Computed values

## gold (space group Fm-3m), substitutional Ni (Au site) at the 1/2⟨110⟩ dislocation of 60° character, Burgers vector 1/2⟨110⟩, line along ⟨110⟩, glide plane (111), one defect per 8.7 Å of line
PBEsol results
remark: the same calculation in r2SCAN missed its lab check in other metals
segregation energy to the dislocation, sign chosen so that positive means attraction: 0.13 eV

## InP (space group F-43m), As on In's site at the P core of the 90° Shockley partial, Burgers vector 1/6⟨112⟩, line along ⟨110⟩, glide plane (111), core structure: glide set, with the double-period reconstruction, one defect per 16.7 Å of line
r²SCAN results
remark: this method missed its lab check in Si
E_b to the dislocation (E_b > 0 attractive), E_F at midgap, q_core = 0, q_bulk = +1: 1.04 eV
binding energy to the dislocation in charge state 0 (positive = attractive): 1.16 eV

## Ge (space group Fd-3m), interstitial Ag at the 30° Shockley partial, Burgers vector 1/6⟨112⟩, line along ⟨110⟩, glide plane (111), core structure: glide set, with its core atoms paired along the line, one defect per 16.1 Å of line
HSE06 on r2SCAN geometries results
remark: the same calculation in r2SCAN missed its lab check in Si; an electronic state is unsure
binding energy to the dislocation (positive = attractive) at a Fermi level 0.11 eV above the VBM: 1.12 eV
binding energy to the dislocation (positive = attractive) at a Fermi level 0.61 eV above the VBM: 1.12 eV

## silicon (space group Fd-3m), Fe interstitial at the vacancy-type Frank partial, Burgers vector 1/3⟨111⟩, line along ⟨110⟩, fault plane (111), core structure: 5/7 ring, with every atom fourfold, one defect per 15.4 Å of line
dielectric-dependent r2SCAN hybrid on r2SCAN geometries results
remark: the same calculation in r2SCAN missed its lab check
binding energy to the dislocation in charge state +1 (positive = attractive): 0.45 eV

## BAs (space group F-43m), Si on B's site at the B core of the 30° Shockley partial, Burgers vector 1/6⟨112⟩, line along ⟨110⟩, glide plane (111), core structure: glide set, with its core atoms paired along the line, one defect per 13.5 Å of line
r²SCAN results
remark: this method missed its lab check in Si; the clean dislocation would itself be charged; includes the potential of a charged line, which depends on the cell
binding energy to the dislocation in charge state +1 (positive = attractive): 0.97 eV

## silver (space group Fm-3m), substitutional Co on the Ag site at the 1/2⟨110⟩ edge dislocation, Burgers vector 1/2⟨110⟩, line along ⟨112⟩, glide plane (111), one defect per 9.9 Å of line
r2SCAN on PBEsol geometries results
remark: this method missed its lab check
segregation energy to the dislocation, sign chosen so that positive means attraction: 0.06 eV

## Pd (space group Fm-3m), Rh on Pd's site at the 1/2⟨110⟩ edge dislocation, Burgers vector 1/2⟨110⟩, line along ⟨112⟩, glide plane (111), one defect per 9.5 Å of line
PBEsol results
remark: the same calculation in r2SCAN missed its lab check in other metals
segregation energy to the dislocation, sign chosen so that positive means attraction: 0.03 eV

## tantalum (space group Im-3m), Ta-site Ir impurity at the mixed dislocation (b = 1/2⟨111⟩, character angle 71°), Burgers vector 1/2⟨111⟩, line along ⟨111⟩, glide plane (110), one defect per 8.5 Å of line
r2SCAN on PBEsol geometries results
remark: this method missed its lab check
segregation energy to the dislocation, sign chosen so that positive means attraction: 0.31 eV

## AlAs (space group F-43m), Mn on Al's site at the Al core of the perfect 60° dislocation, Burgers vector 1/2⟨110⟩, line along ⟨110⟩, glide plane (111), core structure: glide set, with a 5/7 ring and a single period, one defect per 16.1 Å of line
dielectric-dependent r2SCAN hybrid on r2SCAN geometries results
remark: the same calculation in r2SCAN missed its lab check in Si; includes the potential of a charged line, which depends on the cell
binding energy to the dislocation in charge state -1 (positive = attractive): 0.65 eV

## gallium arsenide (space group F-43m), Au_Ga substitutional defect at a 30° Shockley partial with As core, Burgers vector 1/6⟨112⟩, line along ⟨110⟩, glide plane (111), core structure: glide set, with its core atoms paired along the line, one defect per 16.0 Å of line
r²SCAN results
remark: this method missed its lab check in Si
binding energy to the dislocation in charge state 0 (positive = attractive): 1.24 eV

## silicon carbide (space group P63mc), Be substituting for Si at the C-core basal-plane 30° Shockley partial, 4H polytype, Burgers vector 1/3⟨1-100⟩, line along ⟨11-20⟩, glide plane (0001), core structure: glide set, with its core atoms paired along the line, one defect per 12.3 Å of line
dielectric-dependent r2SCAN hybrid on r2SCAN geometries results
remark: the same calculation in r2SCAN missed its lab check in Si
E_b to the dislocation (E_b > 0 attractive), E_F at midgap, q_core = -1, q_bulk = -2: 0.58 eV

## gallium antimonide (space group F-43m), Ge_Sb substitutional defect at a 90° Shockley partial with Ga core, Burgers vector 1/6⟨112⟩, line along ⟨110⟩, glide plane (111), core structure: glide set, with the double-period reconstruction, one defect per 17.3 Å of line
r²SCAN results
remark: this method missed its lab check in Si; includes the potential of a charged line, which depends on the cell
binding energy to the dislocation (positive = attractive) at a Fermi level 0.07 eV above the VBM: -0.18 eV
binding energy to the dislocation (positive = attractive) at a Fermi level 0.37 eV above the VBM: -0.18 eV

## gallium nitride (space group P63mc), Li interstitial at a threading edge dislocation, Burgers vector 1/3⟨11-20⟩, line along [0001], glide plane (1-100), core structure: 8 ring, one defect per 10.4 Å of line
r²SCAN results
remark: this method missed its lab check in Si; the clean core has a lower form, which was corrected for; the core shifts or is rebuilt, so it depends on the defects' spacing
binding energy to the dislocation (positive = attractive) at a Fermi level 0.5 eV above the VBM: 2.19 eV
binding energy to the dislocation (positive = attractive) at a Fermi level 2.03 eV above the VBM: 3.02 eV

## zinc selenide (space group F-43m), Se vacancy at the Se-core 30° Shockley partial, Burgers vector 1/6⟨112⟩, line along ⟨110⟩, glide plane (111), lowest core structure found, one defect per 16.0 Å of line
HSE06 on r2SCAN geometries results
remark: the same calculation in r2SCAN missed its lab check in Si; includes the potential of a charged line, which depends on the cell
binding energy to the dislocation (positive = attractive) at a Fermi level 1.03 eV above the VBM: 2.31 eV
binding energy to the dislocation (positive = attractive) at a Fermi level 2.31 eV above the VBM: 1.36 eV

## boron phosphide (space group F-43m), Mn_B at the B core of the 30° Shockley partial dislocation, Burgers vector 1/6⟨112⟩, line along ⟨110⟩, glide plane (111), core structure: glide set, with its core atoms paired along the line, one defect per 12.8 Å of line
r²SCAN results
remark: this method missed its lab check in Si
E_b to the dislocation (E_b > 0 attractive), E_F at midgap, q_core = 0, q_bulk = -1: 1.88 eV
binding energy to the dislocation in charge state +1 (positive = attractive): 2.13 eV
binding energy to the dislocation in charge state 0 (positive = attractive): 1.72 eV

## aluminum nitride (space group P63mc), Li interstitial at the c-screw threading dislocation, Burgers vector [0001], line along [0001], lowest core structure found, one defect per 10.0 Å of line
dielectric-dependent r2SCAN hybrid on r2SCAN geometries results
remark: the same calculation in r2SCAN missed its lab check in Si; the core shifts or is rebuilt, so it depends on the defects' spacing
binding energy to the dislocation in charge state +1 (positive = attractive): 2.94 eV

## gallium phosphide (space group F-43m), substitutional O on the P site at the Ga core of the Lomer edge dislocation, Burgers vector 1/2⟨110⟩, line along ⟨110⟩, glide plane (001), core structure: 5/7 ring, one defect per 15.4 Å of line
dielectric-dependent r2SCAN hybrid on r2SCAN geometries results
remark: the same calculation in r2SCAN missed its lab check in Si; includes the potential of a charged line, which depends on the cell; the crystal between the cell's cores is strongly sheared
binding energy to the dislocation in charge state +1 (positive = attractive): 1.94 eV

## platinum (space group Fm-3m), substitutional Re (Pt site) at the 1/2⟨110⟩ dislocation of 60° character, Burgers vector 1/2⟨110⟩, line along ⟨110⟩, glide plane (111), one defect per 8.3 Å of line
PBEsol results
remark: the same calculation in r2SCAN missed its lab check in other metals; only the best place tried, as it's hardly bound or is repelled
segregation energy to the dislocation, sign chosen so that positive means attraction: -0.02 eV

## ZnS (space group F-43m), P on S's site at the perfect screw dislocation, Burgers vector 1/2⟨110⟩, line along ⟨110⟩, core structure: shuffle set, in the middle of a six-membered ring, one defect per 15.2 Å of line
r²SCAN results
remark: this method missed its lab check in Si
binding energy to the dislocation (positive = attractive) at a Fermi level 0.12 eV above the VBM: 1.22 eV
binding energy to the dislocation (positive = attractive) at a Fermi level 2.52 eV above the VBM: 0.15 eV

## niobium (space group Im-3m), Nb-site Ga impurity at the mixed dislocation (b = 1/2⟨111⟩, character angle 71°), Burgers vector 1/2⟨111⟩, line along ⟨111⟩, glide plane (110), one defect per 8.5 Å of line
PBEsol results
remark: the same calculation in r2SCAN missed its lab check in other metals
segregation energy to the dislocation, sign chosen so that positive means attraction: 0.41 eV

## titanium (space group P63/mmc), Sn substituting for Ti at an ⟨a⟩-type edge dislocation on the prismatic plane, Burgers vector 1/3⟨11-20⟩, line along [0001], glide plane (1-100), one defect per 9.2 Å of line
PBEsol results
remark: the same calculation in r2SCAN missed its lab check in other metals
segregation energy to the dislocation, sign chosen so that positive means attraction: 0.34 eV

## rhodium (space group Fm-3m), substitutional Pt on the Rh site at the 1/2⟨110⟩ edge dislocation, Burgers vector 1/2⟨110⟩, line along ⟨112⟩, glide plane (111), one defect per 9.3 Å of line
r2SCAN on PBEsol geometries results
remark: this method missed its lab check in other metals
segregation energy to the dislocation, sign chosen so that positive means attraction: 0.13 eV

## C (space group Fd-3m), O on C's site at the 30° Shockley partial, Burgers vector 1/6⟨112⟩, line along ⟨110⟩, glide plane (111), core structure: glide set, with its core atoms paired along the line, one defect per 10.1 Å of line
r²SCAN results
remark: this method missed its lab check in Si
binding energy to the dislocation in charge state 0 (positive = attractive): 3.29 eV
binding energy to the dislocation in charge state +1 (positive = attractive): 3.05 eV
binding energy to the dislocation in charge state -1 (positive = attractive): 3.91 eV

## ZnO (space group P63mc), Cd on Zn's site at the threading edge (a-type) dislocation, Burgers vector 1/3⟨11-20⟩, line along [0001], glide plane (1-100), core structure: 8 ring, one defect per 10.4 Å of line
dielectric-dependent r2SCAN hybrid on r2SCAN geometries results
remark: the same calculation in r2SCAN missed its lab check in Si
binding energy to the dislocation in charge state 0 (positive = attractive): 0.94 eV